Computed values

DFT (LDA) predicts that AlSn₃Cu₂ [Fmm2, no. 42] (uniaxial strain ε = -3.6% along [010]) has a mean atomic volume of 18.2 A^3/atom.
r2SCAN+rVV10 predicts that SnMgTe₂ [P3m1, no. 156] (remark: without LO-TO splitting) has a top zone-centre optical mode of 279 cm⁻¹.
r2SCAN+rVV10 gives Re2SSeTe2 [R3m] a net magnetic moment μ of 0.31 Bohr magnetons per atom.
hybrid DFT (HSE06) predicts that NbMoSeTe₃ [P3m1, no. 156] (+3% biaxial (0001) strain at constant perpendicular cell length) has a N(E) within ~0.2 eV of EF of 0.150 states/eV per atom, a spin polarisation in the vicinity of the Fermi level of -71.71 % and a max. atomic spin moment ms of 0.715 Bohr magnetons.
v2-sregTM gives Au₂Cu₂TiS₄ [I4̄2m, no. 121] an electron band mass of 0.50 m_e.
DFT (LDA) predicts that CaMgS₂ [P4/mmm, no. 123] has a structural energy difference relative to the R3̄m form of 48.92 meV atom⁻¹ and an orientationally averaged effective hole mass (harmonic average) of 0.432 m_e.
DFT-PBEsol gives SrCaAg2 [Amm2] a wavenumber of the lowest-lying optical phonon at the Brillouin zone centre (negative if imaginary) of 75.49 cm⁻¹, a dimensionless electron–phonon coupling λel-ph of 0.213 and an electron mean free path at 300 K of 14.23 nm.
MACE-MPA-0 (machine-learned potential) gives ZrTi₃Si₄ [Cm, no. 8] (uniaxial strain ε = -1% along [100]) a strain energy of 0.688 meV atom⁻¹ and a tension-positive uniaxial stress of -1.391 GPa.